DFT results

rVV10 gives a neutral W-on-Ta antisite in TaNbW5Mo (R3m) (32-atom cell, from the pure elements) (remark: doubtful: it includes the strain energy of another functional's geometry) a defect formation energy of 0.07 eV.
PET-MAD-S 1.6 (machine-learned potential) predicts that a neutral S-on-P antisite (SP) in C$_2$Nb$_4$PS (P$\bar{6}$m2, No. 187) (under +2.4% of biaxial strain in the (0001) plane, 32-atom cell, from the pure elements) has a defect formation energy of -0.31 eV.
revPBE gives the neutral Al vacancy (VAl) (8-fold site) in Al$_5$Cu$_4$Ir (P4/m, No. 83) (30-atom cell, from the pure elements) (remark: doubtful: it includes the strain energy of another functional's geometry) a defect formation energy of 0.46 eV.
DFT (LDA) gives the neutral Ta vacancy (VTa) in C$_2$TaZr (P4/mmm, No. 123) (32-atom cell, from the pure elements) (remark: doubtful: it includes the strain energy of another functional's geometry) a defect formation energy of 6.45 eV.
rSCAN predicts that a neutral Ti self-interstitial ($\mathrm{Ti_{i}}$) in P$_2$S$_6$Ti (Fdd2, No. 43) (36-atom cell, from the pure elements) (remark: doubtful: it includes the strain energy of another functional's geometry) has a defect formation energy of -1.11 eV.
r2SCAN+rVV10 gives a neutral Se-on-Pb antisite in PbCdSSe (R3m) (28-atom cell, from the pure elements) a defect formation energy of 2.02 eV.
DFT-PBEsol predicts that the neutral B vacancy (VB) (site 2 of 3) in ω-tungsten diboride (48-atom cell, B-rich) has a defect formation energy of -0.44 eV.
PET-OMat-S (machine-learned potential) predicts that the neutral S vacancy (VS) in Mg$_4$S$_2$SeTe (Cmmm, No. 65) (32-atom cell, from the pure elements) has a defect formation energy of 3.99 eV.
WC gives the neutral Hf vacancy (VHf) in AlCHfNb (P$\bar{3}$m1, No. 164) (32-atom cell, from the pure elements) (remark: doubtful: it includes the strain energy of another functional's geometry) a defect formation energy of 5.96 eV.
PET-OMat-S (machine-learned potential) predicts that the neutral Hf vacancy (VHf) in CHfN$_2$Ti$_2$ (I4mm, No. 107) (30-atom cell, from the pure elements) has a defect formation energy of 4.07 eV.
DFT-PBE predicts that the neutral O vacancy (VO) (site 2 of 8) in ordered Mg$_{0.5}$Zn$_{0.5}$O (P3m1, No. 156) (48-atom cell, from the pure elements) (remark: doubtful: it includes the strain energy of another functional's geometry) has a defect formation energy of 3.35 eV.
DFT-PBE gives a neutral Te interstitial in Zn2SeTe (P3m1) (36-atom cell, from the pure elements) a defect formation energy of 2.30 eV.
revTPSS predicts that a neutral Li-on-Sb antisite (LiSb) in trilithium antimonide (Pm$\bar{3}$m, No. 221) (32-atom cell, Li-rich) (remark: doubtful: it includes the strain energy of another functional's geometry) has a defect formation energy of -1.35 eV.
PBE+D3(BJ) predicts that the neutral S vacancy (VS) in gallium monosulfide (R$\bar{3}$m, No. 166) (under +2.4% of biaxial strain in the (0001) plane, 52-atom cell, S-rich) has a defect formation energy of 3.31 eV.
MACE-MPA-0 (machine-learned potential) gives a neutral P vacancy in Ca3PI3 (I4132) (28-atom cell, from the pure elements) a defect formation energy of 3.97 eV.
MACE-MPA-0 (machine-learned potential) predicts that a neutral Si vacancy (next to 2 Ni, 4 Pt and 4 Si) in PtNiSi2 (Pm) (24-atom cell, from the pure elements) has a defect formation energy of 0.90 eV.